DFT results

Cs4BiSbO5 (space group Cm) by DFT-PBEsol (remark: doubtful: the cell and its end members may not have kept one structure) => mixing energy relative to Cs4Sb2O5 and Cs4Bi2O5 in the Cm structure -2.964 meV atom⁻¹